* GaNiZr (space group P$\bar{6}$2m): DFT-r2SCAN Zr 4d contribution to N(E$_F$) in states per eV per Zr atom 0.40, Ni 3d contribution to N(E$_F$) in states per eV per Ni atom 0.24, Ga 4s contribution to N(E$_F$) in states per eV per Ga atom 0.011, Ga 4p contribution to N(E$_F$) in states per eV per Ga atom 0.12
* CuZrSc (space group Fmmm): DFT-r2SCAN Sc 3d contribution to N(E$_F$) in states per eV per Sc atom 0.36, Zr 4d contribution to N(E$_F$) in states per eV per Zr atom 0.68, Cu 3d contribution to N(E$_F$) in states per eV per Cu atom 0.049
* NiPt3Cu12 (space group P4/mmm): DFT-r2SCAN Ni 3d contribution to N(E$_F$) in states per eV per Ni atom 0.79, Pt 5d contribution to N(E$_F$) in states per eV per Pt atom 0.28, Cu 3d contribution to N(E$_F$) in states per eV per Cu atom 0.20
* MnCuAu2 (space group Fm-3m): DFT-r2SCAN Mn 3d contribution to N(E$_F$) in states per eV per Mn atom 0.28, Cu 3d contribution to N(E$_F$) in states per eV per Cu atom 0.072, Au 5d contribution to N(E$_F$) in states per eV per Au atom 0.057
* MnPd5Zn6 (space group Immm): DFT-r2SCAN Mn 3d contribution to N(E$_F$) in states per eV per Mn atom 0.44, Pd 4d contribution to N(E$_F$) in states per eV per Pd atom 0.12, Zn 3d contribution to N(E$_F$) in states per eV per Zn atom 0.007
* SnCu$_2$Zr$_2$ (space group Cmmm): DFT-r2SCAN Zr 4d contribution to N(E$_F$) in states per eV per Zr atom 1.28, Cu 3d contribution to N(E$_F$) in states per eV per Cu atom 0.19, Sn 5s contribution to N(E$_F$) in states per eV per Sn atom 0.030, Sn 5p contribution to N(E$_F$) in states per eV per Sn atom 0.28
* Pt$_5$Pd$_4$Ge$_4$ (space group I4/m): DFT-r2SCAN Pd 4d contribution to N(E$_F$) in states per eV per Pd atom 0.26, Pt 5d contribution to N(E$_F$) in states per eV per Pt atom 0.35, Ge 4s contribution to N(E$_F$) in states per eV per Ge atom 0.084, Ge 4p contribution to N(E$_F$) in states per eV per Ge atom 0.30
* Ga$_3$Y$_8$Te$_4$S (space group R$\bar{3}$m): r²SCAN+rVV10 Y 4d contribution to N(E$_F$) in states per eV per Y atom 0.55, Ga 4s contribution to N(E$_F$) in states per eV per Ga atom 0.002, Ga 4p contribution to N(E$_F$) in states per eV per Ga atom 0.60, Te 5s contribution to N(E$_F$) in states per eV per Te atom 0.004, Te 5p contribution to N(E$_F$) in states per eV per Te atom 0.067, S 3p contribution to N(E$_F$) in states per eV per S atom 0.019